First-principles data

α-quartz SiO₂ (space group P3₂21, trigonal), H interstitial (Hᵢ), charge 0, spin 1/2, about C2 symmetry, nucleus: Si with 4 O at 1.61 Å, 2.81 Å from the atom with the most spin, mean of 2 alike
functional: PBEsol on HSE06 geometries
remark: this charge is never the stable one; the isotropic part lacks core polarization
Si-29 contact hyperfine constant: 1.64 MHz
²⁹Si anisotropic HFCC A_aniso (A∥ = A_iso + 2A_aniso): -0.69 MHz

4H-SiC (space group P63mc), F on C's site next to a vacancy of C, 4H polytype, charge 0, spin 1/2, on the quasi-cubic site of C and the quasi-cubic site of C, about C1 symmetry, nucleus: Si with 4 C at 1.87 to 1.89 Å, 2.9 Å from the atom with the most spin
functional: HSE06
remark: the isotropic part lacks core polarization
Si-29 contact hyperfine constant: -32.9 MHz
²⁹Si anisotropic HFCC A_aniso (A∥ = A_iso + 2A_aniso): -1.84 MHz

sinoite (Si₂N₂O), O-H pair (O_N–Hᵢ), charge -1, spin 1/2, about C1 symmetry, nucleus: Si with 1 O at 1.63 Å and 3 N at 1.73 Å, 4.99 Å from the atom with the most spin
functional: HSE06
remark: this charge is never the stable one; the isotropic part lacks core polarization
Si-29 contact hyperfine constant: -24.7 MHz
²⁹Si anisotropic HFCC A_aniso (A∥ = A_iso + 2A_aniso): -1.33 MHz

diamond cubic Si, Os interstitial (Osᵢ), charge +1, spin 1/2, about D2d symmetry, nucleus: Si with 4 Si at 2.35 to 2.36 Å, 4.5 Å from the atom with the most spin, mean of 8 alike
functional: HSE06
remark: sensitive to the k-mesh; the isotropic part lacks core polarization
Si-29 contact hyperfine constant: -4.73 MHz
²⁹Si anisotropic HFCC A_aniso (A∥ = A_iso + 2A_aniso): -0.36 MHz

beta-Si3N4 (space group P63/m), O on N's site, charge -2, spin 1/2, on the N site with 3 Si at a mean 1.74 Å, about C1 symmetry, nucleus: Si with 1 O at 1.65 Å and 3 N at 1.75 to 1.82 Å, with the most spin
functional: DD-PBE0 on HSE06 geometries
remark: this charge is never the stable one; the isotropic part lacks core polarization
Si-29 contact hyperfine constant: -268 MHz
²⁹Si anisotropic HFCC A_aniso (A∥ = A_iso + 2A_aniso): -25.7 MHz

zincblende Si₀.₅Ge₀.₅ (space group F4̄3m, cubic), Ge self-interstitial (Geᵢ), an ordered alloy, charge +1, spin 1/2, about Cs symmetry, nucleus: Si with 4 Ge at 2.42 to 2.44 Å, 2.84 Å from the atom with the most spin
functional: DD-PBE0 on HSE06 geometries
remark: this charge is never the stable one; the isotropic part lacks core polarization
Si-29 contact hyperfine constant: -58.3 MHz
²⁹Si anisotropic HFCC A_aniso (A∥ = A_iso + 2A_aniso): 0.37 MHz